Simulation summary

[optB88-vdW//rev-vdW-DF2] gas-to-solid reaction forming one IrSi(s) from IrH(PF3)4(g) and 1/3 Si3H8(g), with 4 PF3(g) and 11/6 H2(g) as by-products (remark: this method missed its lab check, putting depositions too far uphill): reaction energy (electronic) = 0.52 eV, reaction free energy at 200 °C with each gas at 1 bar = -2.87 eV, reaction free energy at 300 °C with each gas at 1 bar = -3.50 eV, reaction free energy at 400 °C with each gas at 1 bar = -4.12 eV
[RPBE ΔSCF on r2SCAN+rVV10 geometries] clean (010)-oriented NiSi surface (Pnma convention, b shorter than a and c), C atom (bonded to H and 2 C, and to Si of the surface; one of 3 alike) of intact adsorbed benzene, areal coverage of 0.89 per square nanometer (remark: its lab check passed, but had no case like this; the thin slab distorts; the surface is metastable, as it has a lower form): binding energy of the C 1s photoemission line (zero at the Fermi level, calibrated using one measured line) = 284.55 eV
[B2GP-PLYP-D3(BJ)//ωB97X-D3(BJ)] gas-phase ion-pair formation e⁻ + TiMeF → TiF⁺ + CH3⁻ + e⁻ (remark: not checked against measurements): thermodynamic threshold (T = 0 K) = 9.65 eV
[r2SCAN with HSE06 band edges] cubic boron monoarsenide, iron interstitial defect (remark: a lower state may be missing): zero-phonon energy for electron capture at a centre of charge +1 = 1.39 eV, lattice reorganization energy λ (e⁻ capture, initial q = +1) = 0.08 eV, emission FWHM at room temperature for electron capture in charge state +1 = 0.15 eV
[GGA-PBEsol] α-cristobalite SiO2(101) slab bearing 4.9 single silanols (≡Si-OH) per square nanometer of surface, band of the O-Si stretch of SiH3 bonded to O (mixed with the Si-O stretch of O bonded to Hf and Si; symmetric Hf-O stretch of O bonded to Hf and Si; one mode per cell) at the reacting site after the step Hf-O-H* + SiH3(NiPr2) → Hf-O-SiH3* + HNiPr2 (earlier: HfCl4 binds at O-H and loses Cl as HCl, then H2O replaces the grafted group's Cl with OH, releasing HCl (three times)), slab model with a cell area of 1.6 nm² (remark: not checked against measurements; the product may have lower forms): IR intensity per cell from the dynamic dipole normal to the surface = 0.5 km/mol
[binary-encounter-Bethe (BEB) theory on Hartree-Fock orbitals with an ωB97M-V threshold] gaseous GeMe3(SMe), name: (methanethiolato)trimethylgermane (remark: not checked against measurements): total electron ionization cross section at 10 eV = 0.395 Å², total electron ionization cross section at 12 eV = 1.20 Å², total electron ionization cross section at 15 eV = 3.02 Å², total electron ionization cross section at 20 eV = 7.45 Å², total electron ionization cross section at 30 eV = 13.5 Å², total electron ionization cross section at 50 eV = 18.2 Å²
[PBE0-D3(BJ)//ωB97X-D3(BJ)] gas-phase ion-pair formation e⁻ + BCl2(StBu) → BCl2⁻ + StBu⁺ (rearranged) + e⁻ (remark: not checked against measurements): thermodynamic threshold (T = 0 K) = 9.46 eV
[LAK on r2SCAN geometries] amorphous In-Ga-O with In:Ga = 3:1, O atom (bonded to 2 In and 1 Ga; to 3 In and 1 Ga without the defect; 2.47 Å from the defect) at an O vacancy (charge +2; the missing O was bonded to 3 In and 1 Ga; nearest metals In at 2.2 Å, Ga at 2.3 Å, In at 2.3 Å, In at 2.8 Å and Ga at 3.1 Å) (remark: such values missed their lab check; a learned potential made the glass): nuclear quadrupole coupling constant C_Q of ¹⁷O = 5.07 MHz
[rev-vdW-DF2] SiH2Br2/Cu(111), clean surface, coverage 1.14 per nm², reacted: split into SiH2Br (on Cu) and Br (on Cu), 1 Br-Si bond opened (remark: the same calculation in r2SCAN+rVV10 missed its lab check; other products may be lower): ΔE_ads, reactive, from the gas phase (exothermic < 0) = -1.37 eV
[r2SCAN+rVV10] clean Ge(001)-2x1 with its in-plane lattice constant changed by −3.0%, reaction AsH3(g) → AsH2* + H* (dissociative adsorption) at the two atoms of one dimer (bare Ge and bare Ge), 2.41 nm² simulation cell: TS distance between the As and Ge atoms that become bonded = 2.47 Å, TS distance between the H and Ge atoms that become bonded = 2.00 Å, TS bond length of the As–H bond that is cleaved = 1.71 Å, lower limit of the transition-state imaginary frequency = 855 1/cm
[optB88-vdW//rev-vdW-DF2] cleavage of Pt(CH3)(CO)2* into Pt(CH3)(CO)* and CO* on PtSi(011) terminated by Si (axis convention b < a < c) (remark: this method puts whole depositions too far uphill; a pose with a barely broken bond is lower): ΔE_rxn (species adsorbed separately) = -0.07 eV
[r2SCAN+rVV10//rev-vdW-DF2] surface step Ti(CH2)(ads) → Ti(ads) + CH2(ads) on Al3Ti(110) with Al termination (remark: this method puts whole depositions too far uphill; the program warned about an electronic state): ΔE_rxn (species adsorbed separately) = 0.57 eV
[LC-ωPBE-D3(BJ)/SMD//B3LYP-D4 with no outer waters] the aqueous conversion of [Cu(NO3)2(H2O)2]⁻ (tetrahedral, singlet, ligand bound by 2 O) to [Cu(NO3)2(H2O)]⁻ (T-shaped, singlet, ligand bound by 2 O), balanced by liquid water; ligand, in any protonation state: nitrate (remark: not checked against measurements): ΔG° at 25 °C = -10.5 kJ mol⁻¹
[rev-vdW-DF2] Al/Co-terminated CoAl(110) with one Co atom 4.1 Å below the surface replaced by F, F does not stay on-site when relaxed (remark: this method missed its lab check on pure metals): formation energy of substitutional F on the Co site, with μ_F from gas-phase HF − ½ H2 and μ_Co from ferromagnetic bulk Co = 2.36 eV
[HSE06//r2SCAN+rVV10] single Ga adatom on clean GaN(10-10) (remark: the same calculation in r2SCAN+rVV10 missed its lab check on barriers): activation energy for adatom hopping along the easiest direction = 0.486 eV, hopping diffusion barrier E_hop along the next-easiest direction after the easiest = 1.132 eV
[rev-vdW-DF2//r2SCAN+rVV10] W(110) with 0.9×10¹⁴ Br/cm² on its terrace, etch step *WBr2 + *Br → WBr3(g) (the W is an adatom, and takes Br from the terrace), in-plane supercell area: 1.13 nm2 (remark: not checked against measurements): ΔE‡ = 1.32 eV, reverse activation barrier relative to the adsorbed products = 0.26 eV
[RPBE + Boltzmann transport with electron-phonon scattering] Sc2RuIn in P4/mmm (remark: the same calculation in r2SCAN missed its lab check): phonon-limited electrical resistivity along a at 295 K = 19.0 uOhm cm, ρc(295 K), phonon-limited = 9.68 uOhm cm, resistivity due to phonon scattering at T = 295 K (1/σ_avg, with σ averaged over directions) = 14.4 uOhm cm, phonon-limited electron mean free path at 295 K, calculated as ρλ divided by the phonon-limited resistivity = 12.4 nm
[BEEF-vdW on rev-vdW-DF2 geometries] clean anatase TiO2(101) surface, ordered monolayer of the thiol C10H5F17S (R-SH → RS* + H*, R = 1H,1H,2H,2H-perfluorodecyl, H* on a surface anion), surface density 3.45 molecules per nm², 2 in each cell (remark: this kind of calculation missed its lab check; such changes were mostly too negative; protons moved, so the layer isn't quite the equation's product): work function shift ΔΦ on coating (vacuum-level step, excluding band bending) = 0.31 eV
[ωB97M-V//PBE0-D3(BJ)] gas-phase reaction MoCl4 → MoCl3 + Cl: reaction enthalpy at 298 K = 322.0 kJ mol⁻¹
[r2SCAN+rVV10] wurtzite Al0.75Sc0.25N doped with 33.3% Ga on the cation sites, zero stress, single Al20Ga16Sc12N48 SQS, homogeneous polarization switching via the nonpolar h-BN-like phase (remark: not checked against measurements): barrier height for polarization switching = 202.9 meV per formula unit, energy difference between the reversed and initial states at fixed dopant positions = 3.6 meV per formula unit
[r2SCAN+rVV10//rev-vdW-DF2] dissociation of SiCl2N(C(CH3)(NCH3))(CH3)* into SiClN(C(CH3)(NCH3))(CH3)* and Cl* on Co/Si-terminated CoSi(100) (remark: not checked against measurements; the slab's lower magnetic state isn't used): ΔE_rxn (species adsorbed separately) = 0.36 eV
[rev-vdW-DF2] an adlayer of cod on Rh(111), 1.57 nm² cell, cod: 1,5-cyclooctadiene (remark: not checked against measurements): mean energy of adsorption per adsorbed species at 0.6 nm⁻² (more negative = stronger binding, zero = unbound) = -2.14 eV, mean energy of adsorption per adsorbed species at 1.3 nm⁻² (more negative = stronger binding, zero = unbound) = -2.02 eV, mean energy of adsorption per adsorbed species at 1.9 nm⁻² (more negative = stronger binding, zero = unbound) = -1.95 eV, mean energy of adsorption per adsorbed species at 2.5 nm⁻² (more negative = stronger binding, zero = unbound) = -1.71 eV, mean energy of adsorption per adsorbed species at 3.2 nm⁻² (more negative = stronger binding, zero = unbound) = -1.60 eV
[LAK ΔSCF on r2SCAN geometries] amorphous indium gallium zinc oxide with an atomic ratio of In:Ga:Zn = 5:1:6, O atom (neighbours Ga at 2.03 Å (which has 5 O), Zn at 2.07 Å (4 O), In at 2.13 Å (6 O), In at 2.25 Å (5 O); 2.52 Å from the defect) at an O vacancy holding two H (charge 0; as two H on metals; the missing O was bonded to 2 In and 1 Ga; nearest metals Ga at 1.8 Å, In at 2.1 Å, Zn at 3.0 Å, In at 3.2 Å and Zn at 3.4 Å) (remark: not checked against measurements; a learned potential made the glass; includes a lasting rearrangement of the glass): O 1s BE shift vs. mean O BE of the defect-free film = -0.46 eV
[r²SCAN] amorphous InGaZnO4 quenched at 270 K/ps, O atom (bonded to 2 In and 2 Zn; 3.65 Å from the defect) at interstitial H (charge +1; as a hydroxyl; nearest metals Ga at 2.5 Å, In at 2.7 Å, Zn at 3.0 Å, In at 3.2 Å and Ga at 3.6 Å) (remark: such values missed their lab check; a learned potential made the glass; the sign means little, as η is near 1): nuclear quadrupole coupling constant C_Q of ¹⁷O = 1.84 MHz, quadrupolar asymmetry parameter ηQ = 0.98
[transition-state theory on rev-vdW-DF2//r2SCAN+rVV10] amorphous Al2O3 with 7.2 OH per nm², reaction [C4H9O3P]H* + Mo(NtBu)2(NMe2)2 → [C4H9O3P]Mo(NtBu)2(NMe2)* + HNMe2 (Mo(NtBu)2(NMe2)2 = bis(tert-butylimido)bis(dimethylamido)molybdenum) at a full inhibitor layer of butylphosphonic acid (bound by BuPO3H2 + OH* → PC4H10O3* + H2O; 5.4 per nm²), less one molecule per cell,, 1.11 nm² cell, gas at 10 Pa (remark: not checked against measurements; an upper limit; one patch of a glass that a learned potential made; the reference layer relaxed to a lower form; the slab has a lower form; with estimated vibrations): log10 of the reaction probability per impingement at T = 250 °C = 0.0
[PBE0-D3(BJ)//ωB97X-D3(BJ)] gaseous Al(CH2Ph)Cl2, name: (benzyl)dichloroaluminium: vertical ionisation energy (VIE) = 8.55 eV, adiabatic ionization potential = 8.14 eV
[harmonic transition-state theory on RPBE//rev-vdW-DF2] SiI2N(C(CH3)(NCH3))(CH3)* → Me-amd* + SiI2* on the Si-terminated NiSi2(111) surface, Me-amd: N,N'-dimethylacetamidinate (remark: a reactant or product has no intact minimum): log10 kf(200 °C) in s⁻¹ = 6.9, log10 kf(300 °C) in s⁻¹ = 8.0, log10 kf(400 °C) in s⁻¹ = 8.7
[PBE0-D3(BJ)/SMD//B3LYP-D4] water-induced Ge–O bond scission in aqueous GeCl(OH)2-OGeH3 (a molecular model of GeO2), in neat water with 3 additional explicit waters, associative route (remark: this method missed its lab check): G(reactant complex) − G(separated reactants) at 25 °C = 8.9 kJ mol⁻¹, ΔG‡(TS1) vs. separated reactants (Ge–O formation, 25 °C) = 26.6 kJ mol⁻¹, ΔG of the first intermediate (adduct) vs. separated reactants at 25 °C = 12.9 kJ mol⁻¹, ΔG(separated reactants → adduct Int2) at 25 °C = 20.4 kJ mol⁻¹, Int3 adduct free energy vs. free reactants (25 °C) = 12.0 kJ mol⁻¹, relative Gibbs energy of TS4 (Ge-O bond breaking, 25 °C, separated reactants set to zero) = 30.5 kJ mol⁻¹
[r2SCAN molecular dynamics] slab of Si0.5Ge0.5(100)-(2×1) with one Cl at each end of every surface dimer, recoil ejection of Cl from the surface, kick 50° from the outward normal at a random open azimuth to the Cl atom, which has 1 Cl-Ge bond to the surface and is outermost, 1.22 nm² cell at 0 K, one trajectory after a recoil of 5.251 eV: F_restoring on Cl at t = 16.89 fs = 2.22 eV/Å, F_restoring on Cl at t = 39.75 fs = 0.83 eV/Å, F_restoring on Cl at t = 69.73 fs = 0.05 eV/Å, F_restoring on Cl at t = 102.16 fs = 0.14 eV/Å
[PBEsol ΔSCF on r2SCAN+rVV10 geometries] HfO2(-111) (monoclinic, clean surface), O atom (bonded to C, and to Hf of the surface; O-C 1.17 Å, O-surface Hf 2.48 Å; one of 2 alike) of intact adsorbed Mo(CO)6, areal coverage of 0.76 per square nanometer (remark: its lab check passed, but had no case like this): O 1s XPS peak position on a binding-energy scale zeroed at the adsorbate-free surface's vacuum level and calibrated with one measured line = 538.08 eV, O 1s core-level shift with respect to the substrate line = 2.43 eV
[ωB97M-V//ωB97X-D3(BJ)] BCl2⁻ formation from gaseous BCl2(NH3) by electron-induced dipolar dissociation with loss of NH3⁺ (remark: not checked against measurements): thermodynamic threshold (T = 0 K) = 9.76 eV
[B2GP-PLYP-D3(BJ)//ωB97X-D3(BJ)] electron-attachment-induced fragmentation of vapor-phase BClI into BI⁻ and neutral Cl (remark: not checked against measurements): thermodynamic threshold (T = 0 K) = 3.20 eV